Simulation summary

* Ga1 S9 Sb1 Y4 [Aea2]: r²SCAN shifted to the HSE06 gap long-wavelength refractive index 2.64, high-frequency dielectric constant 6.95, real refractive index (589 nm) 2.82, long-wavelength birefringence 0.123, Δn at 589 nm 0.163, Abbe number (ν_d) 11
* Cs5 Se4 Th1 [C2/m]: r²SCAN+rVV10 nearest-neighbour Th–Se distance 2.87 Å, nearest-neighbour Cs–Se distance 3.38 Å
* C6H7NO3 [P21/m]: r²SCAN+rVV10 bulk modulus B_0 16 GPa
* Ni5 Pt6 Ti1 [Cmmm]: r2SCAN saturation magnetisation μ_0M_s 0.37 T, spin polarization ratio at the Fermi level -55 %
* Ta10TeSe3 [P4mm]: r²SCAN+rVV10 400–700 nm absorption cross section per volume of a sphere in water in the small-particle limit 14 μm²/μm³, 700–1350 nm absorption cross section per volume of a sphere in water in the small-particle limit 5.0 μm²/μm³
* UCoGe [Pnma]: r2SCAN Ge NQCC (absolute value) 20.7 MHz, highest Ge NQR frequency 3.44 MHz
* V5WMo4 [P4/mmm]: r2SCAN ε″ (interband, 3 eV) 22, ε″ (interband, 5 eV) 17
* Hf6 Ru1 Zn1 [I4/mmm]: r2SCAN N(E_F) including spin-orbit coupling 0.69 per eV per atom, cohesive energy including spin-orbit coupling 5.69 eV atom⁻¹
* C11H12Cl2 [P-1]: r²SCAN+rVV10 ∂E_g/∂p -116 meV/GPa, calculated band-gap deformation potential dE_g/d ln V 1.24 eV, calculated rate of change of the minimum vertical gap with the natural logarithm of volume 1.18 eV, K 10.7 GPa
* SeO2 (selenium dioxide) [P42/mbc]: r²SCAN+rVV10 bulk modulus B_0 31 GPa
* Co1 Pd1 Rh1 Ta1 [Pmmm]: r2SCAN bulk modulus B_0 236 GPa
* NaSbO2F2 [P21/c]: r2SCAN calculated smallest valence-to-conduction band separation at the same k-point 3.42 eV, bandgap calculated with spin–orbit coupling (SOC) 3.41 eV